DFT results

Formula & Space group & System & Method & Density of states within about 0.4 eV of the Fermi energy [states/eV per atom] \\
\hline
trigonal MgLaIr$_{2}$Ge$_{2}$ & P$\bar{3}$m1 & La-site Zr, 1 out of 6 & HSEsol & 0.496 \\